Simulation summary

rhombohedral GaIr3La2 (R-3m, rhombohedral), platinum on the iridium site (Pt(Ir)), 1 in 12 by DFT (PBEsol) → substitution energy E_sub -0.67 eV
monoclinic Al2Ni5Ge (C2/m, monoclinic), zinc on the aluminum site (Zn(Al)), 1 in 8 by r2SCAN meta-GGA → substitution energy E_sub 0.69 eV
cubic perovskite FeBaO3, aluminum on the iron site (Al(Fe)), 1 in 7 by r2SCAN meta-GGA (remark: doubtful: the cells may differ in a second way, such as a distortion that only some of them made, so their differences needn't come from the stated change) → substitution energy E_sub -3.22 eV
orthorhombic FeTi3N (Cmcm, orthorhombic), phosphorus on the nitrogen site (P(N)), 1 in 6 by r2SCAN meta-GGA → substitution energy E_sub 3.09 eV